First-principles data

| Compound | System | Functional | Remark | sum of the two in-plane components of the infrared intensity per cell [km/mol] |
|---|---|---|---|---|
| Q³ α-cristobalite SiO2(101) surface (4.9 SiOH nm⁻²) | band of the Si-O stretch of OH bonded to Si (mixed with the motion of the slab's own bonds; 2 modes per cell) at the reacting site before the step O-HfCl3* + NH3 → O-HfCl2(NH2)* + HCl (earlier: HfCl4 binds at O-H and loses Cl as HCl), 1.6 nm² cell | DFT (PBEsol) | not checked against measurements; rough, from few k-points | 160 |